monoclinic Co3Si5 in C2/m
functional: DFT (r2SCAN)
bulk modulus: 211 GPa

ThN in P-6m2
functional: DFT (r2SCAN)
bulk modulus: 154 GPa
lab value: ThN (NaCl-type, Fm-3m): bulk modulus = 175 GPa (synchrotron XRD)

BaZrN2 in P4/nmm
functional: DFT (r2SCAN)
bulk modulus: 108 GPa

monoclinic Cu3Ti2TaO8 in C2
functional: DFT (r2SCAN)
bulk modulus: 118 GPa

tetragonal KCr4O8 in I4/m
functional: DFT (r2SCAN)
bulk modulus: 161 GPa

triclinic CuFeO(OH)2F in P1
functional: r2SCAN+U+rVV10
bulk modulus: 128 GPa

Cu6GeWS8 in F-43m
functional: DFT (r2SCAN)
bulk modulus: 67 GPa

orthorhombic RbHg2Cd2As3 in Pmmm
functional: r2SCAN+rVV10
bulk modulus: 33 GPa